Computed values

Formula, Space group, Case, Functional, Remark, Result
CuAl2, I4/mcm, "randomly placed Ar atoms on Al sites, 6.2 per 100 lattice sites, or 9% of the Al sites", LDA on PBEsol geometries, "the lattice partly rebuilt itself on relaxing; a cell changed shape, which a film might not allow; not fully relaxed", "electronic density of states at the Fermi energy, N(E_F) 0.32 states/(eV atom)"
"initially bare Nb(110), after adsorbing 1.1 I per nm²", -, "removal of one surface atom as Nb(g), 0.92 nm² cell", RPBE//r2SCAN+rVV10, not checked against measurements; an upper bound, "removal energy at the easiest site found, with any ligands taken from the surface 7.53 eV"
amorphous 1:4:1 indium-gallium-zinc oxide, -, "O atom (bonded to 2 In and 1 Ga; 3.84 Å from the defect) at an O vacancy with one H 3.1 Å away (charge -1; as H on metal; the missing O was bonded to 3 Ga; the metals nearest to the vacant site are Ga at 1.6 Å, Ga at 2.3 Å, Ga at 2.6 Å, Ga at 3.0 Å and Zn at 3.2 Å)", HSE06 on r2SCAN geometries, "such values missed their lab check; a learned potential made the glass; it may ionize in a larger cell; metals trap two of the electrons, and in HSE06 such forms are almost never as stable as charge +1; includes a lasting rearrangement of the glass", ¹⁷O quadrupolar coupling constant C_Q 5.80 MHz
C dangling bond with three Si back bonds near the interface of SiO2 on 4H-SiC{0001} polar faces, -, "0.8 Å into the 4H-SiC from interface 2, the C face, (000-1), of 4H-SiC against SiO2, total charge 0, reaction: C• + NH3 → C-NH2 + H", r2SCAN + harmonic transition-state theory, one path at one site in one model; only H's modes are counted; no tunnelling; not checked against measurements, "forward kinetic isotope effect, k_H/k_D, at 125 °C 7.1; forward kinetic isotope effect, k_H/k_D, at 400 °C 3.1; reverse H/D kinetic isotope effect at 125 °C 1.0; reverse H/D kinetic isotope effect at 400 °C 1.2"
missing O atom near the interface of Al2O3 on In0.5Ga0.5As(001) terminated by cations, -, "2.0 Å into the amorphous Al2O3 from interface 1, the upper cation-terminated (001) face of In0.5Ga0.5As against Al2O3, total charge +2, reaction: H in the O vacancy + H on a nearby anion → the vacancy + H2", HISS, one path at one site in one model; not checked against measurements, forward activation energy 1.72 eV; reverse barrier 0.96 eV; total-energy change from initial to final state 0.75 eV
clean Mo(110), -, "band of the antisymmetric stretch of H bonded to Mo and Si (mixed with the symmetric stretch of H bonded to Mo and Si; one mode per cell) at the reacting site after the step SiH2Cl* → SiH2* + Cl* (earlier: SiH2Cl2 dissociates at its bond to Cl), A_cell = 1.1 nm²", r2SCAN+rVV10, such values missed their lab check in r2SCAN+rVV10; the product may have lower forms, harmonic wavenumber 1064 cm-1; harmonic wavenumber ν̃ of the deuterated analogue (D instead of H) 765 cm-1
O3* → O2* + O* on Cp-precovered Rh(211) (1.7 Cp/nm²), -, lateral cell area: 1.78 nm², r2SCAN+rVV10//rev-vdW-DF2, the same calculation in rev-vdW-DF2 missed its lab check on clean surfaces' barriers; the search may have missed a lower arrangement of the layer; no saddle was found on the path; the slab's lower magnetic state isn't used, peak energy of the proposed reaction pathway with respect to the gaseous reactant -3.56 eV
"Co(CH2CHCH2)(CO)3 on CH2CHCH2-covered, Si-terminated CoSi2(111) (CH2CHCH2 coverage 6.1 nm⁻²)", -, lateral cell area: 1.49 nm², rev-vdW-DF2, the surface itself rearranges, net Bader charge of the adsorbate -0.03 e; adsorbate-induced work function change 0.40 eV; maximum harmonic vibrational wavenumber of the adsorbate 3133 cm-1